{"formula": "CsO5P2Rb", "sg": "P1", "xc": "PBEsol", "D_calc [g/cm^3]": 3.222, "average nearest-neighbor distance ⟨dNN⟩ [angstrom]": 1.852, "length of lattice vector a [angstrom]": 4.998, "cell parameter along the b axis [angstrom]": 5.913, "c-axis length [angstrom]": 6.765, "P-site bond length averaged over the 5 nearest neighbours [angstrom]": 1.963}
{"formula": "Ca4Zn2N2AsP", "sg": "Pm", "xc": "r2SCAN", "ΔHf [eV atom⁻¹]": -1.1}
{"formula": "Hf4ScGaN2", "sg": "P-6m2", "xc": "r2SCAN", "D_calc [g/cm^3]": 10.81, "average nearest-neighbor distance ⟨dNN⟩ [angstrom]": 2.438, "length of lattice vector a [angstrom]": 3.222, "c-axis length [angstrom]": 14.63, "Sc-site bond length averaged over the 12 nearest neighbours [angstrom]": 3.219}
{"formula": "BrCl2Li2Rb", "sg": "Immm", "case": "[010] axis strained uniaxially by +1.6%", "xc": "LDA", "mean atomic volume [A^3/atom]": 23}
{"formula": "GeNiSiZr2", "sg": "C2/m", "case": "biaxially strained by -1.2% in the (001) plane", "xc": "SevenNet-l3i5 (machine-learned potential)", "strain energy per atom [meV/atom]": 3.731, "average in-plane normal stress (+ tensile, − compressive) [GPa]": -3.050}
{"formula": "Mn2NiPdPt2Ru2", "sg": "C2/m", "xc": "r2SCAN", "remark": "doubtful", "longitudinal wave velocity of the polycrystalline aggregate [km/s]": 5.135, "shear sound speed (polycrystalline) [km/s]": 2.842, "Debye temperature from elastic wave velocities [K]": 392.7}
{"formula": "AlFeSn", "sg": "I4mm", "case": "+2.25% (001) biaxial strain, out-of-plane dimension fixed", "xc": "SOGGA11", "net magnetic moment μ [μB per atom]": 0.3}
{"formula": "B2Fe5Ti", "sg": "Immm", "xc": "PBEsol+DMFT", "highest long-lived on-site d-electron moment in the paramagnetic (PM) phase [μB]": 1.459, "max. d-shell μ_inst [μB]": 2.155}
{"formula": "antifluorite Cl6K2Re", "case": "[001] axis strained uniaxially by -1.5%", "measured": "unstrained Cl6K2Re (Fm-3m): density 3.34 g/cm³", "xc": "HSE06", "remark": "not the ground state", "D_calc [g/cm^3]": 3.190, "average nearest-neighbor distance ⟨dNN⟩ [angstrom]": 2.613, "minimum first-shell coordination distance d_min of K [angstrom]": 3.520, "longest center-to-vertex distance in the K coordination polyhedron [angstrom]": 3.553, "average transverse strain [%]": 0.549}
{"formula": "O4Pb3", "sg": "P42/mbc", "case": "biaxially strained by -1% in the (100) plane", "xc": "HSE06", "calculated direct band gap [eV]": 2.168}
{"formula": "Cr3Zn", "sg": "Cmmm", "xc": "r2SCAN", "density of states within about 0.2 eV of the Fermi energy [states/eV per atom]": 0.573, "mean Fermi speed [10⁵ m/s]": 3.763}
{"formula": "Sn4Se5Te3", "sg": "P3m1", "xc": "HSE06", "calculated bandgap [eV]": 0.0}
{"formula": "CdLi2S3SiTe", "sg": "Cm", "xc": "HSE06", "average electron effective mass [m₀]": 0.26}
{"formula": "As2Cs5Cu", "sg": "R-3m", "xc": "LDA", "average electron effective mass [m₀]": 0.18}
{"formula": "HgAs2", "sg": "Pna21", "case": "on the lattice of ZnAs2", "xc": "PBEsol", "remark": "doubtful", "reciprocal of the direction-averaged inverse hole effective mass [m₀]": 0.280}
{"formula": "CdO7Si2Zr", "sg": "C2", "xc": "LAK", "median energy of optical excitations [eV]": 10.81}